Computed values

[r2SCAN meta-GGA] a-InGaZnO4 with interstitial O, at a site where it rests at charge 0 as a peroxide ion, with O bonded to Ga at 1.94 Å, Ga at 2.32 Å, and O bonded to Ga at 1.89 Å, Zn at 2.27 Å, Zn at 2.36 Å (remark: a learned potential made the glass; not checked against measurements, and a related check on crystals missed; a single hole may be bound too weakly; one site in one model): effective Hubbard correlation energy U of the defect = -0.53 eV